Simulation summary

Sr2Mg (space group I4/mmm); GGA-PBE; heat of formation: -0.04 eV/atom
Sr3PdGa5 (space group P-62m); r²SCAN; energy width of the hyperbolic regime: 0.18 eV; chroma C*: 20; L* colour parameter: 80; CIELAB a*: -1; CIELAB b*: 20; minimum plasma energy over polarizations: 3.14 eV
CuHoPF (space group No. 129), temperature: 300, doping: 20; a constant relaxation time in r2SCAN with spin-orbit coupling; Seebeck coefficient at 300 K and an electron concentration of 10²⁰ cm⁻³ in the constant relaxation time approximation: -47 uV/K; S (p-type, 10²⁰ cm⁻³, 300 K, constant τ): 115 uV/K
Bi3NaO4Cl2 (space group No. 38); r2SCAN, of the electrons alone, at long wavelengths; birefringence magnitude: 0.166; optical refractive index: 2.180
Ir4RhFe (space group No. 123); r²SCAN; net magnetization: 0.00 μ_B/atom
palladium phosphide sulfide (space group No. 14); r²SCAN (remark: without LO-TO splitting); ω_max(Γ): 478 cm^-1
LiNb3O8 (space group P21/c); HSE; ion-clamped dielectric constant: 4.73; lowest optical phonon frequency at Γ: 62 cm^-1; maximum phonon frequency ω_max at Γ (with NAC): 936 cm^-1
GaZn2AgTe4 (space group No. 121), carriers: electrons; a calculation of masses (PBEsol's bands fitted to HSE06's, with spin-orbit coupling); smallest principal electron effective mass (HSE06): 0.12 m0; largest principal electron effective mass (HSE06): 0.12 m0; density of states effective mass for electrons m_de with the HSE06 hybrid functional: 0.11 m0; assured electron DOS mass m_de calculated with the HSE06 hybrid functional: 0.11 m0; electron complexity factor (HSE06): 0.9; assured n-type complexity factor calculated with the HSE06 hybrid functional: 0.9
ScYSe2 (space group No. 194); r2SCAN, for the best-conducting or the mean polarisation; lowest plasmon energy (best-conducting or mean polarization): 17.78 eV
silver hexafluoroarsenate (space group No. 148), spin-unpolarized; r²SCAN; heat of formation: -2.08 eV/atom
Cd2RaAs2 (space group No. 139); r2SCAN with spin-orbit coupling; spin splitting at the top of the valence band with the r2SCAN meta-GGA: 0.000 meV; Rashba parameter at the VBM (r2SCAN): 0.00 eV Å; conduction-band-edge spin splitting calculated with r²SCAN: 0.000 meV; Rashba coupling strength α_R at the bottom of the conduction band in r2SCAN: 0.00 eV Å; valence-band-edge valley splitting calculated with r²SCAN: 0.000 meV
double perovskite AgRb2SbCl6; HSE; mean atomic volume: 30.7 Å3/atom
Nb3ErC4 (space group No. 166); linear response in PBEsol; electron-phonon coupling constant λ: 0.97
orthorhombic CuS (space group Cmcm); r2SCAN+rVV10, for the best-conducting or the mean polarisation; lowest plasmon energy (best-conducting or mean polarization): 1.83 eV
bismuth chloride (space group No. 176); optB86b-vdW; crystallographic density D_x: 5.22 g/cc; vs measured: BiCl3 (Pna21): density = 4.75 g/cm³ (printed as specific gravity)
ZnNi2LiB2 (space group No. 38); r²SCAN; heat of formation: -0.16 eV/atom